| compound | system | functional | remark | result |
|---|---|---|---|---|
| InGaZnO₄ (amorphous, low density, 5.53 g/cm³) | O atom (bonded to 1 In and 2 Ga; 2.78 Å from the defect) at an O vacancy holding two H (charge 0; as two H on metals; the missing O was bonded to 3 In and 1 Ga; nearest metals Ga at 1.9 Å, In at 2.3 Å, In at 2.4 Å, In at 2.8 Å and In at 3.6 Å) | HSE06 on r²SCAN geometries | such values missed their lab check; a learned potential made the glass; includes a lasting rearrangement of the glass | ¹⁷O quadrupolar coupling constant C_Q 5.63 MHz |
| In-Zn-O in the amorphous phase (In:Zn at. ratio 1:1) | O atom (bonded to 3 In and 1 Zn at 1.98 to 2.24 Å), pristine, quenched model 1 | DFT-r2SCAN | such values missed their lab check; a learned potential made the glass; the sign means little, as η is near 1 | ¹⁷O quadrupolar coupling constant C_Q -2.11 MHz; EFG tensor asymmetry 0.94 |
| a-In–Ga–Zn–O with cation ratio In:Ga:Zn = 10:1:1 | O atom (bonded to 2 In and 1 Ga; 2.55 Å from the defect) at an O vacancy (charge +2; the missing O was bonded to 2 In, 1 Ga and 1 Zn; nearest metals Zn at 1.9 Å, In at 2.3 Å, In at 2.5 Å, Ga at 2.5 Å and Ga at 3.6 Å) | DFT-r2SCAN | such values missed their lab check; a learned potential made the glass | ¹⁷O quadrupolar coupling constant C_Q 5.12 MHz; EFG tensor asymmetry 0.42 |
| a-In–Ga–Zn–O with cation ratio In:Ga:Zn = 2:1:2 | O atom (bonded to 2 In and 2 Zn; 2.86 Å from the defect) at an O vacancy holding one H (charge +1; as H on metal; the missing O was bonded to 3 In and 1 Ga; nearest metals Ga at 1.9 Å, In at 2.2 Å, In at 2.4 Å, In at 2.5 Å and Ga at 3.4 Å) | LAK on r²SCAN geometries | such values missed their lab check; a learned potential made the glass | ¹⁷O quadrupolar coupling constant C_Q 2.53 MHz |
| amorphous In-Zn oxide (In:Zn = 1:5) | O atom (bonded to 1 In and 3 Zn at 1.96 to 2.23 Å) (the higher in coupling of 2 such), defect-free, quenched sample 2 | r²SCAN with semicore states | such values missed their lab check; a learned potential made the glass | ¹⁷O quadrupolar coupling constant C_Q -2.94 MHz |
| amorphous In-Ga-Zn oxide (In:Ga:Zn = 1:3:2) | O atom (bonded to 1 In, 1 Ga and 2 Zn at 1.86 to 2.32 Å), defect-free, quenched sample 5 | HSE06 on r²SCAN geometries | such values missed their lab check; a learned potential made the glass | ¹⁷O quadrupolar coupling constant C_Q -3.00 MHz |
| a-In–Ga–Zn–O with cation ratio In:Ga:Zn = 1:1:2 | O atom (bonded to 2 In and 2 Zn at 1.96 to 2.29 Å), pristine, quenched model 5 | HSE06 on r²SCAN geometries | such values missed their lab check; a learned potential made the glass | ¹⁷O quadrupolar coupling constant C_Q 1.46 MHz |
| In-Ga-O in the amorphous phase (In:Ga at. ratio 1:1) | O atom (bonded to 1 In and 2 Ga; 2.84 Å from the defect) at an O vacancy holding one H (charge -1; as H on metal; the missing O was bonded to 3 In; nearest metals In at 1.7 Å, In at 1.9 Å, In at 2.4 Å, Ga at 3.4 Å and In at 3.4 Å) | DFT-r2SCAN | such values missed their lab check; a learned potential made the glass; metals trap two of the electrons, and in HSE06 such forms are almost never as stable as charge +1 | ¹⁷O quadrupolar coupling constant C_Q 5.76 MHz; EFG tensor asymmetry 0.47 |
| a-In–Ga–Zn–O with cation ratio In:Ga:Zn = 3:1:2 | O atom (bonded to 2 In and 2 Zn; 2.94 Å from the defect) at an O vacancy holding one H (charge +1; as H on metal; the missing O was bonded to 3 In and 1 Zn; nearest metals Zn at 1.8 Å, In at 2.1 Å, In at 2.5 Å, In at 2.6 Å and Zn at 3.6 Å) | DFT-r2SCAN | such values missed their lab check; a learned potential made the glass | ¹⁷O quadrupolar coupling constant C_Q -2.70 MHz; EFG tensor asymmetry 0.66 |
| In-Ga-O in the amorphous phase (In:Ga at. ratio 1:5) | O atom (bonded to 1 In and 3 Ga; 2.65 Å from the defect) at an O vacancy holding one H (charge +1; as H on metal; the missing O was bonded to 3 Ga; nearest metals Ga at 1.9 Å, Ga at 2.1 Å, Ga at 2.3 Å, In at 3.0 Å and Ga at 3.4 Å) | HSE06 on r²SCAN geometries | such values missed their lab check; a learned potential made the glass; the sign means little, as η is near 1 | ¹⁷O quadrupolar coupling constant C_Q 1.13 MHz |
| a-In–Ga–Zn–O with cation ratio In:Ga:Zn = 4:2:3 | O atom (bonded to 2 Ga and 1 Zn; 2.61 Å from the defect) at an O vacancy holding one H (charge -1; as H on metal; the missing O was bonded to 2 In and 1 Ga; nearest metals Ga at 1.7 Å, In at 2.1 Å, Zn at 2.7 Å, In at 3.4 Å and Zn at 3.5 Å) | DFT-r2SCAN | such values missed their lab check; a learned potential made the glass; it may ionize in a larger cell; metals trap two of the electrons, and in HSE06 such forms are almost never as stable as charge +1; includes a lasting rearrangement of the glass | ¹⁷O quadrupolar coupling constant C_Q 3.87 MHz; EFG tensor asymmetry 0.66 |
| In-Zn-O in the amorphous phase (In:Zn at. ratio 2:1) | O atom (bonded to 2 In and 2 Zn at 1.92 to 2.36 Å), pristine, quenched model 2 | DFT-r2SCAN | such values missed their lab check; a learned potential made the glass | ¹⁷O quadrupolar coupling constant C_Q -2.66 MHz; EFG tensor asymmetry 0.20 |
| amorphous In2O3 | O atom (bonded to 3 In; to 4 In without the defect; 2.84 Å from the defect) at an O vacancy holding one H (charge -1; as H on metal; the missing O was bonded to 3 In; nearest metals In at 1.8 Å, In at 1.9 Å, In at 2.2 Å, In at 3.5 Å and In at 3.5 Å) | DFT-r2SCAN | such values missed their lab check; a learned potential made the glass; it may ionize in a larger cell; metals trap two of the electrons, and in HSE06 such forms are almost never as stable as charge +1 | ¹⁷O quadrupolar coupling constant C_Q 4.92 MHz; EFG tensor asymmetry 0.64 |
| a-In–Ga–Zn–O with cation ratio In:Ga:Zn = 2:1:1 | O atom (bonded to 1 In, 1 Ga and 2 Zn at 1.83 to 2.19 Å), pristine, quenched model 4 | r²SCAN with semicore states | such values missed their lab check; a learned potential made the glass | ¹⁷O quadrupolar coupling constant C_Q -0.92 MHz |
| a-In–Ga–Zn–O with cation ratio In:Ga:Zn = 1:2:1 | O atom (bonded to 1 In, 1 Ga and 1 Zn; 2.88 Å from the defect) at an O vacancy holding two H (charge +2; as one H on metal and a hydroxyl; the missing O was bonded to 1 In, 2 Ga and 1 Zn; nearest metals Ga at 1.7 Å, Ga at 2.2 Å, In at 2.4 Å, Zn at 2.5 Å and Zn at 3.6 Å) | LAK on r²SCAN geometries | such values missed their lab check; a learned potential made the glass; the sign means little, as η is near 1 | ¹⁷O quadrupolar coupling constant C_Q -4.42 MHz |
| a-In–Ga–Zn–O with cation ratio In:Ga:Zn = 5:1:3 | O atom (bonded to 4 In; 2.87 Å from the defect) at interstitial H (charge -1; as H on metal; nearest metals Zn at 1.6 Å, Zn at 1.7 Å, Zn at 2.9 Å, In at 2.9 Å and Ga at 3.0 Å) | LAK on r²SCAN geometries | such values missed their lab check; a learned potential made the glass; usually not the lowest form at this charge; the sign means little, as η is near 1 | ¹⁷O quadrupolar coupling constant C_Q -1.35 MHz |
| a-In–Ga–Zn–O with cation ratio In:Ga:Zn = 2:3:1 | O atom (bonded to 1 In and 2 Ga; 3.28 Å from the defect) at interstitial H (charge -1; as a hydroxyl; nearest metals Ga at 2.5 Å, In at 2.5 Å, Ga at 2.6 Å, Ga at 3.0 Å and Ga at 3.0 Å) | HSE06 on r²SCAN geometries | such values missed their lab check; a learned potential made the glass; it may ionize in a larger cell; metals trap two of the electrons, and in HSE06 such forms are almost never as stable as charge +1 | ¹⁷O quadrupolar coupling constant C_Q 5.40 MHz |
| amorphous Ga-Zn oxide (Ga:Zn = 1:1) | O atom (bonded to 1 Ga and 2 Zn at 1.78 to 1.91 Å), defect-free, quenched sample 1 | HSE06 on r²SCAN geometries | such values missed their lab check; a learned potential made the glass; the sign means little, as η is near 1 | ¹⁷O quadrupolar coupling constant C_Q -5.12 MHz |
| amorphous In-Ga-Zn oxide (In:Ga:Zn = 3:2:1) | O atom (bonded to 2 In and 2 Ga at 1.98 to 2.19 Å), defect-free, quenched sample 1 | LAK on r²SCAN geometries | such values missed their lab check; a learned potential made the glass | ¹⁷O quadrupolar coupling constant C_Q 3.03 MHz |
| amorphous In-Ga oxide (In:Ga = 3:1) | O atom (bonded to 3 In at 2.03 to 2.13 Å), defect-free, quenched sample 3 | r²SCAN with semicore states | such values missed their lab check; a learned potential made the glass | ¹⁷O quadrupolar coupling constant C_Q 4.56 MHz |
| amorphous Ga-Zn oxide (Ga:Zn = 5:1) | O atom (bonded to 2 Ga and 1 Zn; to 2 Ga and 2 Zn without the defect; 3.34 Å from the defect) at interstitial H (charge -1; as a hydroxyl; nearest metals Ga at 2.3 Å, Ga at 2.4 Å, Ga at 2.4 Å, Ga at 2.9 Å and Ga at 3.0 Å) | DFT-r2SCAN | such values missed their lab check; a learned potential made the glass; metals trap two of the electrons, and in HSE06 such forms are almost never as stable as charge +1 | ¹⁷O quadrupolar coupling constant C_Q -5.33 MHz; EFG tensor asymmetry 0.61 |
| a-In–Ga–Zn–O with cation ratio In:Ga:Zn = 5:1:6 | O atom (bonded to 4 Zn; 3.10 Å from the defect) at an O vacancy holding one H (charge +1; as H on metal; the missing O was bonded to 2 In and 2 Zn; nearest metals Zn at 1.9 Å, In at 2.0 Å, In at 2.2 Å, Zn at 2.4 Å and Zn at 3.0 Å) | HSE06 on r²SCAN geometries | such values missed their lab check; a learned potential made the glass | ¹⁷O quadrupolar coupling constant C_Q -1.58 MHz |
| amorphous Ga₂O₃ | O atom (bonded to 3 Ga at 1.87 to 1.97 Å) (the 3rd highest in coupling of 3 such), pristine, quenched model 2 | HSE06 on r²SCAN geometries | such values missed their lab check; a learned potential made the glass | ¹⁷O quadrupolar coupling constant C_Q 3.42 MHz |
| amorphous In-Ga oxide (In:Ga = 2:1) | O atom (bonded to 1 In and 2 Ga; to 1 In and 3 Ga without the defect; 3.92 Å from the defect) at an O vacancy holding one H (charge -1; as H on metal; the missing O was bonded to 2 In and 1 Ga; nearest metals In at 1.4 Å, In at 1.9 Å, Ga at 2.2 Å, In at 3.4 Å and In at 3.4 Å) | HSE06 on r²SCAN geometries | such values missed their lab check; a learned potential made the glass; metals trap two of the electrons, and in HSE06 such forms are almost never as stable as charge +1; the sign means little, as η is near 1 | ¹⁷O quadrupolar coupling constant C_Q -3.30 MHz |